- C6H13NO4 in P2/c, no. 13: r2SCAN+rVV10 shifted to the HSE06 gap index of refraction at 589 nm along a principal axis tilted 31° from a 1.44, index of refraction along b at a wavelength of 589 nm 1.52, refractive index n for 589 nm light polarised at 59° to the c axis 1.58
- Cs3Ag2I2Br3 in I4/mmm, no. 139: r2SCAN+rVV10 shifted to the HSE06 gap n⊥c (λ = 589 nm) 1.90, real part of the refractive index for E ∥ c at 589 nm 1.83
- RuBi4I2 in I4/m, no. 87: r2SCAN shifted to the HSE06 gap with spin–orbit coupling n⊥c (λ = 589 nm) 3.62, real part of the refractive index for E ∥ c at 589 nm 4.02
- Ba4CaZr5O15 in I-42m, no. 121: r2SCAN shifted to the HSE06 gap n⊥c (λ = 589 nm) 2.07, real part of the refractive index for E ∥ c at 589 nm 2.08